PBEsol predicts that ErCo2Si2(100) surface (space group I4/mmm) (t_film = 7.6 Å) has a magnetic moment of 0.52 μB per atom.
PET-OMat-S (machine-learned potential) predicts that Nb2MnFe2Al (space group Cmcm) has a bulk modulus of 180 GPa.